{"compound": "Ca(SCN)2", "space_group": "C2/c", "system": "Si on N's site", "method": "r²SCAN with HSE06 band edges", "(+2/+3) charge transition level above the VBM [eV]": 0.69, "(+2/+3) charge transition level below the CBM [eV]": 3.90, "(+1/+2) charge transition level above the VBM [eV]": 0.75, "(+1/+2) charge transition level below the CBM [eV]": 3.84, "acceptor ionization energy (-1/0) [eV]": 2.90, "(-1/0) charge transition level below the CBM [eV]": 1.70}